Simulation summary

With CCSD(T)//ωB97X-D3(BJ), we obtain for the loss of I⁻ from MoO$_2$I on gas-phase electron attachment to leave neutral MoO$_2$ (remark: not checked against measurements; some of this molecule's thresholds have a large triples correction) a 0 K thermochemical limit for the reaction of 0.30 eV.